bare molybdenum(110), tetrakis(tert-butoxo)hafnium adsorbed, 1.54 nm² of surface per supercell
functional: transition-state theory on r2SCAN+rVV10
Arrhenius desorption activation energy of the intact molecule at 250 °C: 3.30 eV
log10 of the prefactor of molecular desorption in s⁻¹ at 250 °C: 23.9
decadic logarithm of the molecular desorption rate constant in s⁻¹ at 150 °C: -15.4
decadic logarithm of the molecular desorption rate constant in s⁻¹ at 250 °C: -7.9
decadic logarithm of the molecular desorption rate constant in s⁻¹ at 350 °C: -2.8
decadic logarithm of the molecular desorption rate constant in s⁻¹ at 450 °C: 0.8